{"formula": "HgPtSeS", "sg": "P21", "xc": "r²SCAN, of the electrons alone, at long wavelengths", "Δn": 0.344, "refractive index n": 3.342}
{"formula": "CLYC (Cs2LiYCl6)", "xc": "r²SCAN, of the electrons alone, at long wavelengths", "Δn": 0.000, "refractive index n": 1.690, "measured": "refractive index = 1.81 (at 305 nm)"}
{"formula": "SbSeBr", "sg": "No. 62", "xc": "r²SCAN, of the electrons alone", "Δn": 0.710, "refractive index n": 2.859}
{"formula": "Al(SCN)Cl2", "sg": "Pm", "xc": "r²SCAN, of the electrons alone, at long wavelengths", "Δn": 0.335, "refractive index n": 1.764}